Computed values

Task: estimate the r²SCAN result for B13C2 (No. 166).
Answer: rms displacement along one axis at 0 K (B) 0.052 Å and rms displacement along one axis at 0 K (C) 0.047 Å

Q: What does r²SCAN give for Sr2TbCu2GaO7 (No. 46)?
A: The rms displacement along one axis at 0 K (Sr) is 0.041 Å, the rms displacement along one axis at 0 K (Tb) is 0.031 Å, the rms displacement along one axis at 0 K (Cu) is 0.039 Å, the rms displacement along one axis at 0 K (Ga) is 0.038 Å and the rms displacement along one axis at 0 K (O) is 0.059 Å.

Q: What does r2SCAN+rVV10 give for Ba3As2O (Pbam)?
A: The rms displacement along one axis at 0 K (Ba) is 0.041 Å, the rms displacement along one axis at 0 K (As) is 0.048 Å and the rms displacement along one axis at 0 K (O) is 0.069 Å.

Task: estimate the r²SCAN result for half-Heusler FeTiTe.
Answer: rms displacement along one axis at 0 K (Fe) 0.037 Å, rms displacement along one axis at 0 K (Ti) 0.041 Å and rms displacement along one axis at 0 K (Te) 0.031 Å

Task: estimate the r²SCAN result for hexagonal BaAl2O4 (P63).
Answer: rms displacement along one axis at 0 K (Ba) 0.039 Å, rms displacement along one axis at 0 K (Al) 0.044 Å and rms displacement along one axis at 0 K (O) 0.063 Å

Q: What does r²SCAN give for tantalum vanadium oxide (Ta9VO25) (No. 82)?
A: The rms displacement along one axis at 0 K (Ta) is 0.027 Å, the rms displacement along one axis at 0 K (V) is 0.037 Å and the rms displacement along one axis at 0 K (O) is 0.059 Å.

Q: What does r2SCAN+rVV10 give for barium manganese antimonide (BaMn2Sb2) (No. 139)?
A: The rms displacement along one axis at 0 K (Ba) is 0.044 Å, the rms displacement along one axis at 0 K (Mn) is 0.049 Å and the rms displacement along one axis at 0 K (Sb) is 0.040 Å.

Task: estimate the r²SCAN result for strontium copper oxide (Sr2CuO3) (No. 71).
Answer: rms displacement along one axis at 0 K (Sr) 0.038 Å, rms displacement along one axis at 0 K (Cu) 0.039 Å and rms displacement along one axis at 0 K (O) 0.058 Å

Q: What does r2SCAN+rVV10 give for bismuth iodide (BiI3) (No. 162)?
A: The rms displacement along one axis at 0 K (Bi) is 0.042 Å and the rms displacement along one axis at 0 K (I) is 0.050 Å.

Q: What does r2SCAN+rVV10 give for SrGa2Te2Se2 (No. 66)?
A: The rms displacement along one axis at 0 K (Sr) is 0.050 Å, the rms displacement along one axis at 0 K (Ga) is 0.045 Å, the rms displacement along one axis at 0 K (Te) is 0.041 Å and the rms displacement along one axis at 0 K (Se) is 0.046 Å.

Q: What does r²SCAN give for lanthanum magnesium phosphide (La6Mg23P) (No. 225)?
A: The rms displacement along one axis at 0 K (La) is 0.040 Å, the rms displacement along one axis at 0 K (Mg) is 0.064 Å and the rms displacement along one axis at 0 K (P) is 0.054 Å.

Task: estimate the r²SCAN result for Rb3VO(CO3)(O2)2 (No. 8).
Answer: rms displacement along one axis at 0 K (Rb) 0.054 Å, rms displacement along one axis at 0 K (V) 0.045 Å, rms displacement along one axis at 0 K (C) 0.058 Å and rms displacement along one axis at 0 K (O) 0.069 Å

Task: estimate the r2SCAN+rVV10 result for barium phosphide (Ba3P4) (No. 43).
Answer: rms displacement along one axis at 0 K (Ba) 0.041 Å and rms displacement along one axis at 0 K (P) 0.055 Å

Q: What does r²SCAN give for the La-Cr-Al compound LaCr4Al8 (No. 139)?
A: The rms displacement along one axis at 0 K (La) is 0.033 Å, the rms displacement along one axis at 0 K (Cr) is 0.042 Å and the rms displacement along one axis at 0 K (Al) is 0.052 Å.

Q: What does r²SCAN give for cobalt nitride (Co2N) (No. 58)?
A: The rms displacement along one axis at 0 K (Co) is 0.042 Å and the rms displacement along one axis at 0 K (N) is 0.053 Å.

Q: What does r²SCAN give for Al3Sn(BO3)4 (No. 155)?
A: The rms displacement along one axis at 0 K (Al) is 0.042 Å, the rms displacement along one axis at 0 K (Sn) is 0.036 Å, the rms displacement along one axis at 0 K (B) is 0.050 Å and the rms displacement along one axis at 0 K (O) is 0.052 Å.

Task: estimate the r²SCAN result for lithium terbium selenide (LiTbSe2) (No. 166).
Answer: rms displacement along one axis at 0 K (Li) 0.121 Å, rms displacement along one axis at 0 K (Tb) 0.036 Å and rms displacement along one axis at 0 K (Se) 0.043 Å

Task: estimate the r²SCAN result for Rb2SrP2O6 (No. 12).
Answer: rms displacement along one axis at 0 K (Rb) 0.052 Å, rms displacement along one axis at 0 K (Sr) 0.039 Å, rms displacement along one axis at 0 K (P) 0.043 Å and rms displacement along one axis at 0 K (O) 0.067 Å

Q: What does r²SCAN give for Ga4CO4 (No. 36)?
A: The rms displacement along one axis at 0 K (Ga) is 0.037 Å, the rms displacement along one axis at 0 K (C) is 0.050 Å and the rms displacement along one axis at 0 K (O) is 0.057 Å.

Task: estimate the r2SCAN+U result for Mn3(AsO4)2 (No. 14).
Answer: rms displacement along one axis at 0 K (Mn) 0.048 Å, rms displacement along one axis at 0 K (As) 0.036 Å and rms displacement along one axis at 0 K (O) 0.061 Å

Q: What does r²SCAN give for the Mg-Ti-Ir-Ga compound MgTiIrGa (No. 216)?
A: The rms displacement along one axis at 0 K (Mg) is 0.052 Å, the rms displacement along one axis at 0 K (Ti) is 0.042 Å, the rms displacement along one axis at 0 K (Ir) is 0.033 Å and the rms displacement along one axis at 0 K (Ga) is 0.047 Å.

Q: What does r²SCAN give for gallium oxide (GaO) (No. 71)?
A: The rms displacement along one axis at 0 K (Ga) is 0.039 Å and the rms displacement along one axis at 0 K (O) is 0.054 Å.

Q: What does r²SCAN give for lanthanum palladium germanide (LaPd2Ge2) (No. 139)?
A: The rms displacement along one axis at 0 K (La) is 0.036 Å, the rms displacement along one axis at 0 K (Pd) is 0.044 Å and the rms displacement along one axis at 0 K (Ge) is 0.043 Å.

Q: What does r²SCAN give for LiSmGe (P-62m)?
A: The rms displacement along one axis at 0 K (Li) is 0.087 Å, the rms displacement along one axis at 0 K (Sm) is 0.036 Å and the rms displacement along one axis at 0 K (Ge) is 0.043 Å.

Task: estimate the r²SCAN result for Ba2ZnTeO6 (Fm-3m).
Answer: rms displacement along one axis at 0 K (Ba) 0.034 Å, rms displacement along one axis at 0 K (Zn) 0.044 Å, rms displacement along one axis at 0 K (Te) 0.028 Å and rms displacement along one axis at 0 K (O) 0.059 Å

Q: What does r²SCAN give for CuAlSiSe4 (I-4)?
A: The rms displacement along one axis at 0 K (Cu) is 0.053 Å, the rms displacement along one axis at 0 K (Al) is 0.052 Å, the rms displacement along one axis at 0 K (Si) is 0.049 Å and the rms displacement along one axis at 0 K (Se) is 0.043 Å.

Task: estimate the r²SCAN result for BaZnAsF (No. 129).
Answer: rms displacement along one axis at 0 K (Ba) 0.038 Å, rms displacement along one axis at 0 K (Zn) 0.049 Å, rms displacement along one axis at 0 K (As) 0.043 Å and rms displacement along one axis at 0 K (F) 0.065 Å

Q: What does r²SCAN give for K2IrF6 (P-3m1)?
A: The rms displacement along one axis at 0 K (K) is 0.065 Å, the rms displacement along one axis at 0 K (Ir) is 0.035 Å and the rms displacement along one axis at 0 K (F) is 0.072 Å.

Q: What does r²SCAN give for HoCuIn (P-62m)?
A: The rms displacement along one axis at 0 K (Ho) is 0.035 Å, the rms displacement along one axis at 0 K (Cu) is 0.047 Å and the rms displacement along one axis at 0 K (In) is 0.038 Å.

Q: What does r²SCAN give for CsCl-type CaPd (Pm-3m)?
A: The rms displacement along one axis at 0 K (Ca) is 0.054 Å and the rms displacement along one axis at 0 K (Pd) is 0.050 Å.

Q: What does r2SCAN+U give for Co3B7O13I (No. 161)?
A: The rms displacement along one axis at 0 K (Co) is 0.043 Å, the rms displacement along one axis at 0 K (B) is 0.049 Å, the rms displacement along one axis at 0 K (O) is 0.048 Å and the rms displacement along one axis at 0 K (I) is 0.039 Å.

Q: What does r2SCAN+U+rVV10 give for nickel aluminum chloride (NiAl2Cl8) (No. 15)?
A: The rms displacement along one axis at 0 K (Ni) is 0.051 Å, the rms displacement along one axis at 0 K (Al) is 0.057 Å and the rms displacement along one axis at 0 K (Cl) is 0.064 Å.